## BeO [P42/mnm], (100) surface, 11.5 Å film
DFT-r2SCAN results
nearest-neighbor distance averaged over all atoms: 1.579 angstrom
height difference between the highest and lowest nuclei in the film: 9.595 angstrom
minimum interatomic distance: 1.503 angstrom

## Ga2NAs [P3m1], (11-20) surface, 5.4 Å film
DFT-PBEsol results
nearest-neighbor distance averaged over all atoms: 2.034 angstrom
height difference between the highest and lowest nuclei in the film: 4.519 angstrom
minimum interatomic distance: 1.864 angstrom

## gallium(III) phosphate [I-4, tetragonal], (100) surface, 7.4 Å thick film
DFT-PBEsol results
nearest-neighbor distance averaged over all atoms: 1.590 angstrom
height difference between the highest and lowest nuclei in the film: 6.733 angstrom
minimum interatomic distance: 1.461 angstrom

## TiMoS₄ [Cm, monoclinic], atomically thin sheet, 2L
PBE+D3(BJ) results
nearest-neighbor distance averaged over all atoms: 2.399 angstrom
out-of-plane distance between the outermost atoms: 8.941 angstrom
average spacing between neighboring layers: 5.850 angstrom

## ScInN₂ [P4/mmm, tetragonal], (110) surface, 9.1 Å thick film
DFT-PBEsol results
nearest-neighbor distance averaged over all atoms: 2.212 angstrom
height difference between the highest and lowest nuclei in the film: 6.934 angstrom
minimum interatomic distance: 2.140 angstrom

## Co₄SiGe [P2₁/m, monoclinic], (010) surface, 7.4 Å thick film
DFT-PBEsol results
nearest-neighbor distance averaged over all atoms: 2.310 angstrom
height difference between the highest and lowest nuclei in the film: 6.094 angstrom
minimum interatomic distance: 2.245 angstrom

## hexagonal zinc telluride [P6₃mc, hexagonal], (11-20) surface, 4.4 Å thick film
DFT-PBE results
nearest-neighbor distance averaged over all atoms: 2.587 angstrom
height difference between the highest and lowest nuclei in the film: 2.588 angstrom
minimum interatomic distance: 2.587 angstrom

## TiAl₂ [I4₁/amd, tetragonal], (001) surface, 18.1 Å thick film
DFT-PBEsol results
nearest-neighbor distance averaged over all atoms: 2.714 angstrom
height difference between the highest and lowest nuclei in the film: 16.28 angstrom
minimum interatomic distance: 2.672 angstrom

## W₂S₃Se [Pm, monoclinic], atomically thin sheet, 2L
PBE+D3(BJ) results
nearest-neighbor distance averaged over all atoms: 2.429 angstrom
out-of-plane distance between the outermost atoms: 9.472 angstrom
average spacing between neighboring layers: 6.164 angstrom

## In2AsSb [Cm], (010) surface, 5.7 Å film
DFT-PBEsol results
nearest-neighbor distance averaged over all atoms: 2.848 angstrom
height difference between the highest and lowest nuclei in the film: 3.738 angstrom
minimum interatomic distance: 2.820 angstrom

## LiCu₂P₂ [I4/mmm, tetragonal], (100) surface, 5.8 Å thick film
DFT-PBE results
nearest-neighbor distance averaged over all atoms: 2.316 angstrom
height difference between the highest and lowest nuclei in the film: 4.180 angstrom
minimum interatomic distance: 2.137 angstrom

## TiPdSi₂ [Pmn2₁, orthorhombic], (100) surface, 5.9 Å thick film
DFT-PBEsol results
nearest-neighbor distance averaged over all atoms: 2.487 angstrom
height difference between the highest and lowest nuclei in the film: 4.146 angstrom
minimum interatomic distance: 2.433 angstrom

## clinopyroxene MgGeO3 [C2/c], (001) surface, 5.1 Å film
DFT-PBE results
nearest-neighbor distance averaged over all atoms: 1.801 angstrom
height difference between the highest and lowest nuclei in the film: 4.415 angstrom
minimum interatomic distance: 1.695 angstrom

## MgSnAs2, (11-20) film, about 9 Å thick (on the ordered crystal's own axes), with Sb for the outermost As
DFT-PBE results
nearest-neighbor distance averaged over all atoms: 2.617 angstrom
out-of-plane distance between the outermost atoms: 8.021 angstrom
first-neighbor distance from a substitutional site to the film's host atoms: 2.711 angstrom

## scandium diboride, film with its surfaces parallel to the (11-20) planes, t ≈ 8 Å, outermost Sc atoms replaced with Mg
DFT-PBEsol results
nearest-neighbor distance averaged over all atoms: 1.941 angstrom
out-of-plane distance between the outermost atoms: 6.300 angstrom
first-neighbor distance from a substitutional site to the film's host atoms: 2.516 angstrom

## CaMg2Bi2 [P-3m1], (0001) surface, 22.8 Å film
DFT-PBEsol results
nearest-neighbor distance averaged over all atoms: 2.958 angstrom
height difference between the highest and lowest nuclei in the film: 20.32 angstrom
minimum interatomic distance: 2.810 angstrom

## rock-salt HfC [Fm-3m], (001) surface, 11.6 Å film
DFT-PBE results
nearest-neighbor distance averaged over all atoms: 2.280 angstrom
height difference between the highest and lowest nuclei in the film: 9.316 angstrom
minimum interatomic distance: 2.228 angstrom

## MnP-type nickel monosilicide [Pnma, orthorhombic], (100) surface, 10.4 Å thick film
DFT-PBE results
nearest-neighbor distance averaged over all atoms: 2.287 angstrom
height difference between the highest and lowest nuclei in the film: 9.444 angstrom
minimum interatomic distance: 2.247 angstrom

## CaAl2Si2-type BaCd₂As₂ [P-3m1, trigonal], (10-11) surface, 7.1 Å thick film
DFT-PBE results
nearest-neighbor distance averaged over all atoms: 2.815 angstrom
height difference between the highest and lowest nuclei in the film: 4.413 angstrom
minimum interatomic distance: 2.668 angstrom

## GeSiAs2O [Cc], (010) surface, 9.5 Å film
DFT-PBEsol results
nearest-neighbor distance averaged over all atoms: 1.988 angstrom
height difference between the highest and lowest nuclei in the film: 6.151 angstrom
minimum interatomic distance: 1.651 angstrom

## Ni [Fm-3m], (111) surface, 16.0 Å film
DFT-PBEsol results
nearest-neighbor distance averaged over all atoms: 2.437 angstrom
height difference between the highest and lowest nuclei in the film: 13.94 angstrom
minimum interatomic distance: 2.426 angstrom

## CuGa₂SiN₄ [P-6m2, hexagonal], (11-20) surface, 8.0 Å thick film
DFT-PBEsol results
nearest-neighbor distance averaged over all atoms: 1.830 angstrom
height difference between the highest and lowest nuclei in the film: 6.720 angstrom
minimum interatomic distance: 1.676 angstrom

## Pb₂CdS₂Se [P-3m1, trigonal], (10-10) surface, 7.1 Å thick film
DFT-PBEsol results
nearest-neighbor distance averaged over all atoms: 2.657 angstrom
height difference between the highest and lowest nuclei in the film: 5.638 angstrom
minimum interatomic distance: 2.500 angstrom

## rock salt scandium(III) nitride, (001) surface, 6.7 Å thick film
DFT-PBEsol results
nearest-neighbor distance averaged over all atoms: 2.182 angstrom
height difference between the highest and lowest nuclei in the film: 4.380 angstrom
minimum interatomic distance: 2.175 angstrom